r²SCAN+rVV10 run on iron gallium fluoride (FeGa2F9) (P-3m1), (01-11) surface finished: E_vac − E_CBM (semilocal DFT) = 7.20 eV, depth of the valence band maximum below the vacuum level in semilocal DFT = 10.13 eV
r²SCAN+U+rVV10 run on nickel manganese scandium oxide (NiMnSc2O6) (P21/c), (111) surface finished: E_vac − E_CBM (semilocal DFT) = 4.58 eV, depth of the valence band maximum below the vacuum level in semilocal DFT = 6.75 eV
r²SCAN+rVV10 run on MoTeSe(0001) surface (P-3m1) finished: E_vac − E_CBM (semilocal DFT) = 4.58 eV, depth of the valence band maximum below the vacuum level in semilocal DFT = 4.94 eV
DFT-r2SCAN run on yttrium gallium nitride (YGaN2) (Pmc21), (110) surface finished: E_vac − E_CBM (semilocal DFT) = 2.11 eV, depth of the valence band maximum below the vacuum level in semilocal DFT = 3.69 eV
DFT-r2SCAN run on pyrochlore Mn2Y2O7(211) surface (remark: a learned potential puts a cut that couldn't be used 0.44 J/m² lower) finished: E_vac − E_CBM (semilocal DFT) = 4.07 eV, depth of the valence band maximum below the vacuum level in semilocal DFT = 5.87 eV
r²SCAN+rVV10 run on CaC2-type barium dioxide(001) surface finished: E_vac − E_CBM (semilocal DFT) = 2.02 eV, depth of the valence band maximum below the vacuum level in semilocal DFT = 4.67 eV
r²SCAN+rVV10 run on cesium thulium mercury sulfide (CsTmHgS3) (Cmcm), (010) surface (remark: 4f levels left out) finished: E_vac − E_CBM (semilocal DFT) = 0.85 eV, depth of the valence band maximum below the vacuum level in semilocal DFT = 3.29 eV
r²SCAN+rVV10 run on rubidium scandium vanadium oxide (Rb3ScV2O8) (P-3m1), (0001) surface finished: E_vac − E_CBM (semilocal DFT) = 2.40 eV, depth of the valence band maximum below the vacuum level in semilocal DFT = 5.93 eV
r²SCAN+rVV10 run on Na2ZnS2 (Ibam), (010) surface finished: E_vac − E_CBM (semilocal DFT) = 1.81 eV, depth of the valence band maximum below the vacuum level in semilocal DFT = 4.90 eV
DFT-r2SCAN run on Be2GeO4 (R-3), (21-31) surface (remark: about 0.9 eV less on a face of like energy) finished: E_vac − E_CBM (semilocal DFT) = 3.26 eV, depth of the valence band maximum below the vacuum level in semilocal DFT = 8.22 eV
r²SCAN+rVV10 run on dysprosium oxysulfide(01-11) surface (P-3m1) (remark: 4f levels left out) finished: E_vac − E_CBM (semilocal DFT) = 2.36 eV, depth of the valence band maximum below the vacuum level in semilocal DFT = 5.69 eV
r²SCAN+rVV10 run on TaKOCl4(100) surface (C2) finished: E_vac − E_CBM (semilocal DFT) = 4.93 eV, depth of the valence band maximum below the vacuum level in semilocal DFT = 8.30 eV
r²SCAN+rVV10 run on δ-tripotassium hexafluoroaluminate(110) surface (remark: about 0.9 eV less on a face of like energy; a learned potential puts a cut that couldn't be used 0.05 J/m² lower; the crystal distorts in a learned potential) finished: E_vac − E_CBM (semilocal DFT) = 0.76 eV, depth of the valence band maximum below the vacuum level in semilocal DFT = 8.19 eV
r²SCAN+rVV10 run on AgBSe2 (I-42d), (110) surface finished: E_vac − E_CBM (semilocal DFT) = 3.34 eV, depth of the valence band maximum below the vacuum level in semilocal DFT = 5.39 eV
r²SCAN+rVV10 run on barium oxide (BaO3) (Aea2), (010) surface (remark: about 0.9 eV less on a face of like energy) finished: E_vac − E_CBM (semilocal DFT) = 1.82 eV, depth of the valence band maximum below the vacuum level in semilocal DFT = 4.86 eV
r²SCAN+rVV10 run on ordered InTe0.5Se0.5(0001) surface (P-6m2) (remark: from the mean of two unlike faces) finished: E_vac − E_CBM (semilocal DFT) = 4.57 eV, depth of the valence band maximum below the vacuum level in semilocal DFT = 4.98 eV